wurtzite GaN, boron–nitrogen complex (B_{Ga}–N_{i}), charge 0, spin 1/2, about Cs symmetry, nucleus: Ga with 4 N at 1.92 to 1.94 Å, 2.97 Å from the atom with the most spin by HSE06 → ⁶⁹Ga quadrupolar coupling constant CQ 11.9 MHz, EFG asymmetry (Vxx − Vyy)/Vzz 0.11, N↑ − N↓ in the atom's Voronoi cell 0.001 electrons, integrated s spin density inside the atomic PAW sphere -0.002 electrons, PAW-sphere p spin population of the atom -0.003 electrons, d-projected spin magnetization within the atom's PAW sphere 0.004 electrons